Calculated properties

Ba3Ga10GeO20 in C2/m; r²SCAN; calculated direct gap E_g^dir 3.65 eV
Tl2OsO2F4 in C2/m; r2SCAN shifted to the HSE06 gap; photon energy at which the direct absorption coefficient reaches 1 μm⁻¹ 3.14 eV; calculated blueshift of the absorption onset from the bandgap 0.42 eV; photon energy at which the direct absorption coefficient reaches 10 μm⁻¹ 4.61 eV; absorption coefficient at 589 nm from direct transitions 0.00 per μm; ideal PCE at 0.5 μm absorber thickness (direct transitions only) 1.9 %
Li2CaYF8 in I-4; r²SCAN; calculated energy band gap 0.00 eV
Rb2AmCl6 in I4/m; r2SCAN+rVV10 shifted to the HSE06 gap; refractive index at 589 nm (E ⊥ c) 1.85; refractive index along the c axis at 589 nm 1.62
Ti8WBi2 in C2/m; r²SCAN; number of 3d electrons per titanium atom in filled states 3.0; E_F-referenced center of mass of the occupied Ti 3d partial DOS -1.38 eV; number of 5d electrons per tungsten atom in filled states 5.2; E_F-referenced center of mass of the occupied W 5d partial DOS -2.12 eV; number of 6s electrons per bismuth atom in filled states 1.6; E_F-referenced center of mass of the occupied Bi 6s partial DOS -12.02 eV
TlSbO2 in C2/c; r2SCAN+rVV10 shifted to the HSE06 gap; refractive index in the long-wavelength limit 2.30; high-frequency dielectric constant 5.31; optical constant n at 589 nm 2.44; long-wavelength refractive-index anisotropy 0.158; Δn(589 nm) 0.200; photon energy at which the direct absorption coefficient reaches 1 μm⁻¹ 3.29 eV
Mg2VIr3 in Cmmm; r²SCAN; imaginary part of the interband dielectric function at 3 eV 27; imaginary part of the interband dielectric function at 5 eV 9.4
kappa-Hf9Mo4B; r²SCAN; average interband ε₂ between 800 and 2500 nm 45
MnRh6Pt in P4/mmm; r²SCAN; density of states at the Fermi level with spin-orbit coupling 1.24 per eV per atom; cohesive energy with SOC 5.11 eV atom⁻¹
TaNiB in Pnma; r²SCAN; mean Bader charge on tantalum atoms 1.46 e; mean Bader charge on nickel atoms -0.35 e; mean Bader charge on boron atoms -1.11 e
KNiCoCl6 in P312; r2SCAN+U+rVV10; valence-band hole effective mass within the ab plane 4.8 m₀; hole effective mass along the c axis 37 m₀
Ni2Fe3Ti(PO4)6 in R3; r2SCAN+U; (ρλ)_max (worst transport axis) 158 ×10⁻¹⁶ Ω m²; transport spin polarization P_t 31 %
GdPdTl in P-62m; r²SCAN; closest Pd–Tl contact distance 2.82 Å; closest Gd–Pd contact distance 3.06 Å
CaCePt2As2 in P-3m1; r²SCAN; number of 4s electrons per arsenic atom in filled states 1.6; E_F-referenced center of mass of the occupied As 4s partial DOS -11.46 eV; number of 4p electrons per arsenic atom in filled states 3.9; E_F-referenced center of mass of the occupied As 4p partial DOS -3.36 eV
W2FePt in I4/mmm; r²SCAN; net magnetic moment μ 0.00 Bohr magnetons per atom
Hf2MnZn in P4/mmm; r²SCAN; density of states at the Fermi level with spin-orbit coupling 0.50 per eV per atom; cohesive energy with SOC 4.35 eV atom⁻¹